Simulation summary

the boron atom replacing silicon at film site 1, with 3 titanium and 3 silicon neighbours, in wide sample 6 of an amorphous Ti₀.₅₀Si₀.₅₀ contact to silicon was studied in HSE06 + spin-orbit coupling, where its segregation energy from the bulk equals 0.18 eV and its shift of the electron barrier equals 0.014 eV. Within HSE06 + spin-orbit coupling, C substituting for Si in atomic layer 1 of the interface between amorphous Ti₀.₅₀Si₀.₅₀ and Si (site 4, coordinated by 3 Ti and 3 Si, sample 13) is found to have a segregation energy from the bulk of -0.75 eV and a shift of the electron barrier of 0.061 eV. Within HSE06 (our DFT code, unrelaxed), the P-doped a-Ti₀.₅₀(Si,Ge)0.50/Si₀.₅Ge₀.₅ contact (wide sample 3, dopant on Si site 3 in plane 5, coordination: 1 Ge + 3 Si) is found to have a segregation energy from the bulk of -0.77 eV and a shift of the electron barrier of -0.505 eV. Al for Si in plane 1 (site 5, with 2 Ti and 3 Si as neighbours) at a contact of amorphous Ti0.50Si0.50 on Si, wide sample 9 was studied in HSE06 + spin-orbit coupling, where its segregation energy from the bulk equals -1.54 eV and its shift of the electron barrier equals 0.034 eV. Within HSE06 + spin-orbit coupling, the As impurity occupying Si site 7 in layer 2 of an amorphous Ti₀.₅₀Si₀.₅₀ contact to Si (2 Ti and 4 Si neighbors, wide sample 1) is found to have a segregation energy from the bulk of -0.61 eV and a shift of the electron barrier of -0.110 eV. Within HSE06 + spin-orbit coupling, P substituting for Si in atomic layer 2 of the interface between amorphous Ti₀.₅₀Si₀.₅₀ and Si (site 1, coordinated by 1 Ti and 4 Si, sample 7) is found to have a segregation energy from the bulk of -0.52 eV and a shift of the electron barrier of -0.220 eV. Se substituting for Si in atomic layer 1 of the interface between amorphous Ti₀.₅₀Si₀.₅₀ and Si (site 2, coordinated by 2 Ti and 3 Si, sample 13) was studied in HSE06 (VASP, unrelaxed), where its segregation energy from the bulk equals -1.63 eV and its shift of the electron barrier equals -0.301 eV. a substitutional aluminum impurity at the Si₀.₅Ge₀.₅/amorphous Ti₀.₅₀(Si,Ge)0.50 junction (sample 10, atomic plane 1, germanium site 2, adjacent to 3 titanium, 2 germanium and 1 silicon atoms) was studied in r2SCAN (our DFT code, unrelaxed, k points: 4), where its segregation energy from the bulk equals -0.14 eV and its shift of the electron barrier equals 0.111 eV. a-Ti₀.₅₀(Si,Ge)0.50/Si₀.₅Ge₀.₅ interface model 4 with B_Ge in plane 5 (site 3, first shell of 1 Ge and 3 Si) was studied in r2SCAN (VASP, unrelaxed, k points: 2), where its segregation energy from the bulk equals -0.19 eV and its shift of the electron barrier equals 0.820 eV. Within HSE06 (VASP, unrelaxed), the Ga-for-Si substitution in layer 5 of a-Ti₀.₃₃(Si,Ge)0.67/Si₀.₅Ge₀.₅ interface sample 4 (site 1, NN: 1 Ge + 3 Si) is found to have a segregation energy from the bulk of -0.44 eV and a shift of the electron barrier of 1.104 eV. Si₀.₅Ge₀.₅ contacted by an amorphous Ti₀.₃₃(Si,Ge)0.67 film containing arsenic on germanium site 5 (adjacent to 5 Ti, 1 Ge and 1 Si, sample 2) was studied in r2SCAN (VASP, unrelaxed, k points: 4), where its segregation energy from the bulk equals -1.05 eV and its shift of the electron barrier equals -0.053 eV. a-Ti₀.₅₀Si₀.₅₀/Si (contact sample 14, dopant: Sn_Si, plane 3, site 4, NN: 4 Si) was studied in HSE06 + spin-orbit coupling, where its segregation energy from the bulk equals -0.08 eV and its shift of the electron barrier equals -0.01 eV. Within r2SCAN (VASP, unrelaxed), a-Ti₀.₅₀Si₀.₅₀/Si (contact sample 20, dopant: S_Si, plane 1, site 1, NN: 4 Si) is found to have a segregation energy from the bulk of -0.79 eV and a shift of the electron barrier of -0.420 eV. a-Zr₀.₅₀Si₀.₅₀/Si (contact sample 1, dopant: Ga_Si, plane 2, site 3, NN: 4 Si) was studied in r2SCAN (our DFT code, on VASP's structure, k points: 4), where its segregation energy from the bulk equals -0.46 eV and its shift of the electron barrier equals 0.254 eV. the Sb-doped a-Ti₀.₅₀Si₀.₅₀/Si contact (wide-cell sample 1, dopant on Si site 8 in plane 5, with 4 Si neighbors) was studied in r2SCAN (our DFT code, on VASP's structure, k points: 3, spin orbit: False), where its segregation energy from the bulk equals -0.27 eV and its shift of the electron barrier equals -0.361 eV. As for Si in plane 1 (site 2, with 2 Mo and 3 Si as neighbours) at a contact of amorphous Mo0.33Si0.67 on Si, sample 1 was studied in HSE06 (VASP, unrelaxed, k points: 2), where its segregation energy from the bulk equals -0.49 eV and its shift of the electron barrier equals -0.078 eV.